Computed values

HgSn<sub>2</sub>Pb<sub>3</sub>Te<sub>6</sub> [No. 6]
functional: r²SCAN
electronic DOS in a window of about ±0.4 eV centered on the Fermi energy: 0.152 states/eV per atom

InBi4Te7 [P-3m1]
functional: r2SCAN+D3(BJ)
electronic DOS in a window of about ±0.4 eV centered on the Fermi energy: 0.209 states/eV per atom

Pt<sub>3</sub>Pd<sub>3</sub>Ge<sub>8</sub> [No. 10]
functional: SG4
electronic DOS in a window of about ±0.4 eV centered on the Fermi energy: 0.341 states/eV per atom

fluorite-type platinum dialuminide, substitutional Sb on the Al site, 1/16 substitution
functional: PBEsol
electronic DOS in a window of about ±0.4 eV centered on the Fermi energy: 0.385 states/eV per atom

MoPt2-type Pt<sub>2</sub>W, substitutional Y on the Pt site, 1/18 substitution
functional: HSE06
electronic DOS in a window of about ±0.4 eV centered on the Fermi energy: 0.452 states/eV per atom

W2S3 [P21/m]
functional: r²SCAN
electronic DOS in a window of about ±0.4 eV centered on the Fermi energy: 0.332 states/eV per atom

Au8Ag3In2 [Cmmm], neutral H interstitial, 26-atom cell
functional: rev-vdW-DF2
electronic DOS in a window of about ±0.4 eV centered on the Fermi energy: 0.293 states/eV per atom

InAgRbCl<sub>6</sub> [No. 5]
functional: HISS
remark: doubtful: the average over energy may be far from the value at the Fermi level itself, and can even change the other way
electronic DOS in a window of about ±0.4 eV centered on the Fermi energy: 0.309 states/eV per atom

CoHfGe [No. 190], substitutional Ni on the Co site (next to 6 Ge and 3 Hf), 1/12 substitution
functional: LDA
electronic DOS in a window of about ±0.4 eV centered on the Fermi energy: 0.433 states/eV per atom

A15 trivanadium silicide, substitutional As on the Si site, 1/8 substitution
functional: MS-PBEl
electronic DOS in a window of about ±0.4 eV centered on the Fermi energy: 1.174 states/eV per atom

Al<sub>6</sub>Cu<sub>7</sub> [No. 166]
functional: HSE06
electronic DOS in a window of about ±0.4 eV centered on the Fermi energy: 0.233 states/eV per atom

Ru2CoPtAl4 [Cmmm, orthorhombic], neutral Pt on the Ru site, 32-atom cell
functional: BEEF-vdW
electronic DOS in a window of about ±0.4 eV centered on the Fermi energy: 0.306 states/eV per atom
near-E<sub>F</sub> spin polarization: 3.11 %
M<sub>tot</sub> per cell: 1.369 Bohr magnetons
largest local spin magnetic moment μ<sub>spin</sub>: 0.530 Bohr magnetons

β-plutonium(III) oxide, neutral vacant Pu site, calculated in a cell of 30 atoms
functional: PBEsol
remark: doubtful
electronic DOS in a window of about ±0.4 eV centered on the Fermi energy: 1.651 states/eV per atom
near-E<sub>F</sub> spin polarization: 100 %

ordered CoSi<sub>0.5</sub>Ge<sub>0.5</sub> [No. 8]
functional: BEEF-vdW
electronic DOS in a window of about ±0.4 eV centered on the Fermi energy: 0.668 states/eV per atom
enthalpy of mixing ΔH<sub>mix</sub> from the C2/m end members CoGe and CoSi: 22.64 meV per atom

Pt<sub>12</sub>TaSc<sub>3</sub> [No. 123], neutral vacant Pt site (site 1 of 5), calculated in a cell of 32 atoms
functional: r²SCAN
electronic DOS in a window of about ±0.4 eV centered on the Fermi energy: 0.433 states/eV per atom

Cu<sub>2</sub>CaO<sub>3</sub> [No. 59]
functional: LDA
electronic DOS in a window of about ±0.4 eV centered on the Fermi energy: 0.272 states/eV per atom

ZnCu<sub>4</sub>Ca<sub>2</sub>Ge<sub>3</sub> [No. 115], neutral Zn on the Cu site (site 2 of 3), calculated in a cell of 30 atoms
functional: MS-B86bl
electronic DOS in a window of about ±0.4 eV centered on the Fermi energy: 0.379 states/eV per atom

SnAg<sub>3</sub>Ba [No. 107], substitutional Cd on the Ag site (5-fold site), 1/15 substitution
functional: HSE06
remark: doubtful: the average over energy may be far from the value at the Fermi level itself, and can even change the other way
electronic DOS in a window of about ±0.4 eV centered on the Fermi energy: 0.318 states/eV per atom

La3AlN [R-3m], S substituting for N, 1 in 7
functional: PBEsol
electronic DOS in a window of about ±0.4 eV centered on the Fermi energy: 0.601 states/eV per atom

CuMoTiZr [No. 216], substitutional Ta on the Ti site, 1/8 substitution
functional: vdW-DF2
electronic DOS in a window of about ±0.4 eV centered on the Fermi energy: 0.855 states/eV per atom

ordered ZrTe<sub>0.75</sub>Se<sub>0.25</sub> [No. 6]
functional: r²SCAN
electronic DOS in a window of about ±0.4 eV centered on the Fermi energy: 0.420 states/eV per atom
modulus of rigidity (Hill average): 50.34 GPa
modulus of elasticity (Hill average): 128.0 GPa
largest normal-mode wavenumber at the simulation cell's Brillouin-zone center: 219.7 1/cm
Poisson's ratio (Voigt–Reuss–Hill average): 0.272
v<sub>L</sub> (polycrystal): 4.718 km s⁻¹

Hf<sub>2</sub>YN<sub>3</sub> [No. 71]
functional: BEEF-vdW
electronic DOS in a window of about ±0.4 eV centered on the Fermi energy: 0.252 states/eV per atom

BiPt<sub>2</sub>Te<sub>3</sub> [No. 164], neutral Te on the Bi site, calculated in a cell of 36 atoms
functional: PBEsol
electronic DOS in a window of about ±0.4 eV centered on the Fermi energy: 0.407 states/eV per atom

Fe<sub>6</sub>YSi<sub>6</sub> [No. 191], substitutional Ge on the Si site (site 2 of 3), 1/18 substitution
functional: PBEsol
electronic DOS in a window of about ±0.4 eV centered on the Fermi energy: 0.800 states/eV per atom
near-E<sub>F</sub> spin polarization: -48.25 %
M<sub>tot</sub> per cell: 19.55 Bohr magnetons
largest local spin magnetic moment μ<sub>spin</sub>: 1.215 Bohr magnetons

SnNi<sub>2</sub>Pd [No. 123], substitutional In on the Sn site, doped with 25% indium
functional: PBEsol
electronic DOS in a window of about ±0.4 eV centered on the Fermi energy: 0.928 states/eV per atom

InCu<sub>4</sub>Ag [No. 216], neutral Ag on the Cu site, calculated in a cell of 24 atoms
functional: HSE06
electronic DOS in a window of about ±0.4 eV centered on the Fermi energy: 0.279 states/eV per atom

AuSrSi [No. 194], neutral vacant Au site, calculated in a cell of 24 atoms
functional: r2SCAN+SOC
electronic DOS in a window of about ±0.4 eV centered on the Fermi energy: 0.603 states/eV per atom

MgYPt2P2 [P63/mmc], Lu substituting for Y, 1 in 6
functional: rev-vdW-DF2
electronic DOS in a window of about ±0.4 eV centered on the Fermi energy: 0.360 states/eV per atom

Ta2AlC MAX phase [P63/mmc], Be substituting for Al, 12.5% Be
functional: r²SCAN
electronic DOS in a window of about ±0.4 eV centered on the Fermi energy: 0.290 states/eV per atom

Bi<sub>2</sub>CuTi<sub>4</sub> [No. 15]
functional: SOGGA
electronic DOS in a window of about ±0.4 eV centered on the Fermi energy: 1.273 states/eV per atom

SnSi<sub>5</sub> [No. 156], neutral vacant Sn site (site 2 of 2), calculated in a cell of 36 atoms
functional: LDA
remark: doubtful: a label or description may not fit the structure that was computed
electronic DOS in a window of about ±0.4 eV centered on the Fermi energy: 0.167 states/eV per atom

Cu<sub>4</sub>AgTi [No. 216], substitutional Au on the Cu site, 1/16 substitution
functional: LDA
electronic DOS in a window of about ±0.4 eV centered on the Fermi energy: 0.642 states/eV per atom